r2SCAN meta-GGA gives HfO2:(In,Nb) in the polar Pca2₁ phase, on 3.12% and 3.12% of cation sites respectively (at zero stress, single quasirandom Hf30InNbO64 supercell without domain walls, tensor axes: 1 long axis, 3 along P (P = 0 in fluorite)) (remark: not checked against measurements) an elastic constant C44 of 95 GPa, an elastic constant C55 of 90 GPa and an elastic constant C66 of 133 GPa.
DFT (PBEsol) gives Sr-doped polar orthorhombic HfO2 (Pca2₁) with Sr on 3.12% of cation sites and charge-compensating vacancies on 1.56% of O sites ((001) film, +2% biaxial strain, Hf31SrO63 SQS cell, single domain, axis 1 = long axis, axis 3 ∥ P (fluorite reference)) (remark: not checked against measurements) an elastic constant C44 of 81 GPa, an elastic constant C55 of 63 GPa and an elastic constant C66 of 99 GPa.
r2SCAN+rVV10 predicts that polar orthorhombic (Pca21) ZrO2 with Al on 12.5% of the cation sites and F on 6.25% of the anion sites (stress-free, one quasi-random Zr28Al4O60F4 cell, single domain, axis 1 the long one and 3 along the polarization as counted from fluorite) (remark: not checked against measurements; the polar phase is strongly distorted; a more distorted form of the stress-free polar phase is lower) has an elastic constant C44 of 69 GPa, an elastic constant C55 of 28 GPa and an elastic constant C66 of 72 GPa.
HSE06 hybrid DFT predicts that o-Hf0.75Zr0.25O2 (Pca2₁, polar) with 1.56% of O sites vacant and uncompensated (at zero stress, single quasirandom Hf24Zr8O63 supercell without domain walls, tensor axes: 1 long axis, 3 along P (P = 0 in fluorite)) (remark: not checked against measurements) has an elastic constant C44 of 97 GPa, an elastic constant C55 of 89 GPa and an elastic constant C66 of 132 GPa.
DFT (PBEsol) gives polar orthorhombic (Pca21) ZrO2 with Gd on 12.5% of the cation sites and compensating vacancies on 3.12% of the O sites ((001) film at 0% biaxial strain, one quasi-random Zr28Gd4O62 cell, single domain, axis 1 the long one and 3 along the polarization as counted from fluorite) (remark: not checked against measurements; a more distorted form of the stress-free polar phase is lower) an elastic constant C44 of 66 GPa, an elastic constant C55 of 63 GPa and an elastic constant C66 of 93 GPa.
r2SCAN+rVV10 predicts that polar orthorhombic (Pca21) Hf0.5Zr0.5O2 with Sb on 18.8% of the cation sites and compensating vacancies on 4.69% of the O sites (stress-free, one quasi-random Hf13Zr13Sb6O61 cell, single domain, axis 1 the long one and 3 along the polarization as counted from fluorite) (remark: not checked against measurements) has an elastic constant C44 of 78 GPa, an elastic constant C55 of 60 GPa and an elastic constant C66 of 96 GPa.
HSE06 hybrid DFT predicts that Sb-doped polar orthorhombic HfO2 (Pca2₁) with Sb on 18.8% of cation sites and charge-compensating vacancies on 4.69% of O sites (at zero stress, single quasirandom Hf26Sb6O61 supercell without domain walls, tensor axes: 1 long axis, 3 along P (P = 0 in fluorite)) (remark: not checked against measurements) has an elastic constant C44 of 79 GPa, an elastic constant C55 of 49 GPa and an elastic constant C66 of 93 GPa.
r2SCAN meta-GGA gives ZrO2 (polar orthorhombic, Pca2_1) co-doped with Al on 6.25% and Si on 3.12% of cation sites, with charge-compensating vacancies on 1.56% of the O sublattice (at zero stress, single quasirandom Zr29Al2SiO63 supercell without domain walls, tensor axes: 1 long axis, 3 along P (P = 0 in fluorite)) (remark: not checked against measurements; the polar phase is strongly distorted) an elastic constant C44 of 70 GPa, an elastic constant C55 of 37 GPa and an elastic constant C66 of 66 GPa.
DFT (PBEsol) predicts that Mg-doped polar orthorhombic ZrO2 (Pca2₁) with Mg on 3.12% of cation sites and charge-compensating vacancies on 1.56% of O sites ((001) film, +1% biaxial strain, Zr31MgO63 SQS cell, single domain, axis 1 = long axis, axis 3 ∥ P (fluorite reference)) (remark: not checked against measurements) has an elastic constant C44 of 74 GPa, an elastic constant C55 of 68 GPa and an elastic constant C66 of 100 GPa.
r2SCAN meta-GGA predicts that HfO2 (polar orthorhombic, Pca2_1) co-doped with La on 3.12% and Al on 3.12% of cation sites, with charge-compensating vacancies on 1.56% of the O sublattice (at zero stress, single quasirandom Hf30LaAlO63 supercell without domain walls, tensor axes: 1 long axis, 3 along P (P = 0 in fluorite)) (remark: not checked against measurements) has an elastic constant C44 of 93 GPa, an elastic constant C55 of 87 GPa and an elastic constant C66 of 122 GPa.
DFT-LDA gives Pca21-phase ZrO2 with silicon on 3.12% of its cation sites and charge-uncompensated vacancies on 1.56% of its O sites (at zero stress, single quasirandom Zr31SiO63 supercell without domain walls, tensor axes: 1 long axis, 3 along P (P = 0 in fluorite)) (remark: not checked against measurements) an elastic constant C44 of 84 GPa, an elastic constant C55 of 85 GPa and an elastic constant C66 of 121 GPa.
DFT-LDA gives B-doped polar orthorhombic HfO2 (Pca2₁) with B on 12.5% of cation sites and charge-compensating vacancies on 3.12% of O sites (at zero stress, single quasirandom Hf28B4O62 supercell without domain walls, tensor axes: 1 long axis, 3 along P (P = 0 in fluorite)) (remark: not checked against measurements) an elastic constant C44 of 68 GPa, an elastic constant C55 of 70 GPa and an elastic constant C66 of 76 GPa.
r2SCAN meta-GGA gives ZrO2 (polar orthorhombic, No. 29) doped with La on 3.12% of cation sites and Cl on 1.56% of anion sites (at zero stress, single quasirandom Zr31LaO63Cl supercell without domain walls, tensor axes: 1 long axis, 3 along P (P = 0 in fluorite)) (remark: not checked against measurements) an elastic constant C44 of 83 GPa, an elastic constant C55 of 77 GPa and an elastic constant C66 of 111 GPa.
DFT-LDA predicts that Pca2₁ Hf0.5Zr0.5O2 with 6.25% Ti on the cation sites ((001) film, -3% biaxial strain, Hf15Zr15Ti2O64 SQS cell, single domain, axis 1 = long axis, axis 3 ∥ P (fluorite reference)) (remark: not checked against measurements) has an elastic constant C44 of 93 GPa, an elastic constant C55 of 111 GPa and an elastic constant C66 of 162 GPa.
DFT (PBEsol) predicts that polar orthorhombic (Pca21) ZrO2 with Al on 12.5% of the cation sites and Ta on 12.5% of the cation sites (stress-free, one quasi-random Zr24Al4Ta4O64 cell, single domain, axis 1 the long one and 3 along the polarization as counted from fluorite) (remark: not checked against measurements) has an elastic constant C44 of 67 GPa, an elastic constant C55 of 48 GPa and an elastic constant C66 of 88 GPa.
HSE06 hybrid DFT gives Pca2₁ Hf0.5Zr0.5O2 with 12.5% Ce on the cation sites (at zero stress, single quasirandom Hf14Zr14Ce4O64 supercell without domain walls, tensor axes: 1 long axis, 3 along P (P = 0 in fluorite)) (remark: not checked against measurements) an elastic constant C44 of 87 GPa, an elastic constant C55 of 75 GPa and an elastic constant C66 of 113 GPa.
DFT (PBEsol) predicts that ZrO2:(In,Ta) in the polar Pca2₁ phase, on 3.12% and 3.12% of cation sites respectively (at zero stress, single quasirandom Zr30InTaO64 supercell without domain walls, tensor axes: 1 long axis, 3 along P (P = 0 in fluorite)) (remark: not checked against measurements) has an elastic constant C44 of 81 GPa, an elastic constant C55 of 82 GPa and an elastic constant C66 of 119 GPa.
HSE06 hybrid DFT gives HfO2:(Ca,Mo) in the polar Pca2₁ phase, on 6.25% and 6.25% of cation sites respectively (at zero stress, single quasirandom Hf28Ca2Mo2O64 supercell without domain walls, tensor axes: 1 long axis, 3 along P (P = 0 in fluorite)) (remark: not checked against measurements) an elastic constant C44 of 87 GPa, an elastic constant C55 of 70 GPa and an elastic constant C66 of 112 GPa.
r2SCAN+rVV10 gives polar orthorhombic (Pca21) ZrO2 with Zn on 3.12% of the cation sites and Mo on 3.12% of the cation sites (stress-free, one quasi-random Zr30ZnMoO64 cell, single domain, axis 1 the long one and 3 along the polarization as counted from fluorite) (remark: not checked against measurements) an elastic constant C44 of 82 GPa, an elastic constant C55 of 81 GPa and an elastic constant C66 of 112 GPa.
r2SCAN meta-GGA gives polar Pca21 ZrO2 containing 6.25 La atoms per 100 cation sites and 1.56 compensating vacancies per 100 O sites (dopants successively filling adjacent cation sheets normal to [001]) (fully relaxed Zr30La2O63 supercell, single-domain, x_1 along the long axis and x_3 along P, with P referenced to fluorite) (remark: not checked against measurements) an elastic constant C44 of 77 GPa, an elastic constant C55 of 74 GPa and an elastic constant C66 of 105 GPa.
r2SCAN+rVV10 predicts that La-doped polar orthorhombic HfO2 (Pca2₁) with La on 12.5% of cation sites and charge-compensating vacancies on 3.12% of O sites (at zero stress, single quasirandom Hf28La4O62 supercell without domain walls, tensor axes: 1 long axis, 3 along P (P = 0 in fluorite)) (remark: not checked against measurements) has an elastic constant C44 of 75 GPa, an elastic constant C55 of 64 GPa and an elastic constant C66 of 87 GPa.
DFT (PBEsol) predicts that polar orthorhombic (Pca21) ZrO2 with Zn on 3.12% of the cation sites and compensating vacancies on 1.56% of the O sites ((001) film at 0% biaxial strain, one quasi-random Zr31ZnO63 cell, single domain, axis 1 the long one and 3 along the polarization as counted from fluorite) (remark: not checked against measurements) has an elastic constant C44 of 74 GPa, an elastic constant C55 of 75 GPa and an elastic constant C66 of 108 GPa.
DFT-LDA gives ZrO2:(Al,Ta) in the polar Pca2₁ phase, on 6.25% and 6.25% of cation sites respectively (at zero stress, single quasirandom Zr28Al2Ta2O64 supercell without domain walls, tensor axes: 1 long axis, 3 along P (P = 0 in fluorite)) (remark: not checked against measurements) an elastic constant C44 of 82 GPa, an elastic constant C55 of 82 GPa and an elastic constant C66 of 118 GPa.
r2SCAN meta-GGA predicts that Pca2₁ ZrO2 with 6.25% Ge on the cation sites ((111) film, +1% biaxial strain, Zr30Ge2O64 SQS cell, single domain, axis 1 = long axis, axis 3 ∥ P (fluorite reference)) (remark: not checked against measurements) has an elastic constant C44 of 75 GPa, an elastic constant C55 of 39 GPa and an elastic constant C66 of 82 GPa.
r2SCAN meta-GGA predicts that polar orthorhombic (Pca21) Hf0.5Zr0.5O2 with Mg on 3.12% of the cation sites and compensating vacancies on 1.56% of the O sites (stress-free, one quasi-random Zr16Hf15MgO63 cell, single domain, axis 1 the long one and 3 along the polarization as counted from fluorite) (remark: not checked against measurements) has an elastic constant C44 of 85 GPa, an elastic constant C55 of 79 GPa and an elastic constant C66 of 118 GPa.
r2SCAN+rVV10 predicts that Hf0.5Zr0.5O2:(Y,Ta) in the polar Pca2₁ phase, on 6.25% and 6.25% of cation sites respectively (at zero stress, single quasirandom Hf14Zr14Y2Ta2O64 supercell without domain walls, tensor axes: 1 long axis, 3 along P (P = 0 in fluorite)) (remark: not checked against measurements) has an elastic constant C44 of 90 GPa, an elastic constant C55 of 91 GPa and an elastic constant C66 of 130 GPa.
r2SCAN+rVV10 gives Sr-doped polar orthorhombic HfO2 (Pca2₁) with Sr on 6.25% of cation sites and charge-compensating vacancies on 3.12% of O sites ((111) film, -2% biaxial strain, Hf30Sr2O62 SQS cell, single domain, axis 1 = long axis, axis 3 ∥ P (fluorite reference)) (remark: not checked against measurements) an elastic constant C44 of 90 GPa, an elastic constant C55 of 82 GPa and an elastic constant C66 of 108 GPa.
r2SCAN meta-GGA gives polar orthorhombic (Pca21) HfO2 with Ca on 3.12% of the cation sites and compensating vacancies on 1.56% of the O sites ((111) film at -3% biaxial strain, one quasi-random Hf31CaO63 cell, single domain, axis 1 the long one and 3 along the polarization as counted from fluorite) (remark: not checked against measurements) an elastic constant C44 of 94 GPa, an elastic constant C55 of 92 GPa and an elastic constant C66 of 132 GPa.
r2SCAN meta-GGA gives polar orthorhombic (Pca21) Hf0.5Zr0.5O2 with Sc on 6.25% of the cation sites and compensating vacancies on 1.56% of the O sites ((001) film at -2% biaxial strain, one quasi-random Hf15Zr15Sc2O63 cell, single domain, axis 1 the long one and 3 along the polarization as counted from fluorite) (remark: not checked against measurements) an elastic constant C44 of 88 GPa, an elastic constant C55 of 93 GPa and an elastic constant C66 of 135 GPa.
r2SCAN+rVV10 gives Mg-doped polar orthorhombic Hf0.5Zr0.5O2 (Pca2₁) with Mg on 3.12% of cation sites and charge-compensating vacancies on 1.56% of O sites ((001) film, 0% biaxial strain, Zr16Hf15MgO63 SQS cell, single domain, axis 1 = long axis, axis 3 ∥ P (fluorite reference)) (remark: not checked against measurements) an elastic constant C44 of 86 GPa, an elastic constant C55 of 85 GPa and an elastic constant C66 of 122 GPa.
r2SCAN+rVV10 predicts that ZrO2:(Zn,W) in the polar Pca2₁ phase, on 3.12% and 3.12% of cation sites respectively (at zero stress, single quasirandom Zr30ZnWO64 supercell without domain walls, tensor axes: 1 long axis, 3 along P (P = 0 in fluorite)) (remark: not checked against measurements) has an elastic constant C44 of 83 GPa, an elastic constant C55 of 83 GPa and an elastic constant C66 of 113 GPa.
DFT (PBEsol) gives Ba-doped polar orthorhombic HfO2 (Pca2₁) with Ba on 3.12% of cation sites and charge-compensating vacancies on 1.56% of O sites ((001) film, +2% biaxial strain, Hf31BaO63 SQS cell, single domain, axis 1 = long axis, axis 3 ∥ P (fluorite reference)) (remark: not checked against measurements) an elastic constant C44 of 81 GPa, an elastic constant C55 of 63 GPa and an elastic constant C66 of 97 GPa.